Simulation summary

At the HSE06+BSE level, NbBaSbO6 in #149 shows a binding energy of the lowest zero-momentum exciton of 0.925 eV, a reflectance at 589 nm of 11.96 % and a n at 589 nm of 2.057. At the BEEF-vdW level, Pt5NiAg4 in P4/mmm shows a N(E) within ~0.2 eV of E_F of 0.742 states/eV per atom, a spin polarization around the Fermi energy of -25.27 % and a maximum local spin moment of 0.868 μ_B. At the SOGGA level, C10H22MnN4O16P4 in #2 (P = 7.5 GPa) (remark: doubtful) shows an electron band mass of 5.74 m0. At the DFT-PBEsol level, diplatinum silicide in #139 shows a N(E) within ~0.2 eV of E_F of 0.249 states/eV per atom and an average Fermi velocity of 10.48 10⁵ m/s. At the DFT-PBEsol level, MgIn2Se2Te2 in C2 shows an electron band mass of 0.13 m0. At the HSE06+D3 level, tetragonal CHN in I4mm (at 1 GPa) shows a lowest ω_opt(Γ) (< 0 if imaginary) of 232.8 1/cm. At the DFT-r2SCAN level, NbZnF6 in #225 shows a lattice parameter along the a axis of 7.985 angstrom, a crystal density of 3.552 g/cm^3, an average nearest-neighbour interatomic distance of 1.984 angstrom, a shortest Zn–neighbor distance in the first coordination shell of 2.013 angstrom and a distance from Zn to its farthest first-shell neighbor of 2.013 angstrom. According to MGGAC, HfS2Br2 in #12 has a calculated band gap E_g of 2.1 eV. At the DFT-r2SCAN level, Ba4AsS3 in Pm-3m (+3.6% biaxial strain in the (111) plane) shows a N(E) within ~0.2 eV of E_F of 0.574 states/eV per atom and a mean in-plane stress σ_∥ (positive = tensile) of 2.091 GPa. According to DFT-PBEsol, AuLi4Mn in #65 (remark: not the ground state) has a net spin moment of 0.0 μ_B/atom. At the HSE06+D3 level, C6F4I2 in #14 (+2% (001) biaxial strain, out-of-plane dimension fixed) shows an average nearest-neighbour interatomic distance of 1.466 angstrom, a shortest F–neighbor distance in the first coordination shell of 1.337 angstrom and a distance from F to its farthest first-shell neighbor of 1.337 angstrom. At the DFT-PBEsol level, Co2Ge in Pnma (+1.6% uniaxial strain along [010], other dimensions held) shows a N(E) within ~0.4 eV of E_F of 1.078 states/eV per atom, a spin polarization around the Fermi energy of -29.32 %, a strain-induced change in total energy of 2.694 meV per atom and a stress along the uniaxial loading direction (positive for tension) of 5.081 GPa. According to MS0, LiVOsSn in F-43m has an electron band mass of 0.70 m0. According to DFT-HSE06, InIr4Y2Ge3 in #115 has a calculated band gap E_g of 0.0 eV. According to DFT-PBEsol, TiPtCo2Ge in #38 (P = 6 GPa) has a volume of 14 Å^3/atom. According to SevenNet-l3i5 (machine-learned potential), MgGeZn4O6 in #143 has an elastic constant C44 of 28.39 GPa, a ν_H of 0.357, a speed of sound (longitudinal, polycrystalline) of 5.268 km s⁻¹, an aggregate shear-wave velocity V_S of 2.482 km s⁻¹ and a θ_D^el of 351.9 K. According to DFT-PBEsol, Li4Au in #87 has a N(E) within ~0.2 eV of E_F of 0.360 states/eV per atom, an arithmetic mean of the Voigt and Reuss shear moduli of 12.91 GPa, a polycrystalline Young's modulus (Hill) of 33.97 GPa, an elastic constant C11 of 44.98 GPa, an elastic constant C12 of 21.75 GPa and an elastic constant C13 of 24.19 GPa. According to MACE-MPA-0 (machine-learned potential), In4NPSb2 in #160 (-1.5% (0001) biaxial strain) has a volume of 28 Å^3/atom. At the DFT-PBEsol level, Cs3FrH4O4 in #1 (ordered, space group P1, 40% unlike pairs) shows an E − E(P1 order, 50% unlike pairs) of -0.123 meV per atom. According to DFT-PBEsol, Cr4Ta5 in #139 has a volume of 15 Å^3/atom. According to DFT-PBEsol, dizirconium silicide in #139 has a N(E) within ~0.2 eV of E_F of 0.563 states/eV per atom and a total-energy difference E − E_I4/mcm of 84.71 meV per atom. At the PBEsol+DMFT level, Rh2VMn in #123 (remark: not the ground state) shows a maximum dynamically screened moment of a d shell in the paramagnetic state of 3.414 μ_B and a largest instantaneous d-shell magnetic moment of 3.615 μ_B. At the DFT (LDA) level, p-chloranil (C6Cl4O2) (remark: doubtful) shows an electron band mass of 3.75 m0. At the PBEsol+SOC level, FeAlO3 in #161 (remark: not the ground state) shows a maximum local spin moment of 3.998 μ_B and a largest single-atom μ_orb (magnitude) of 0.019 μ_B.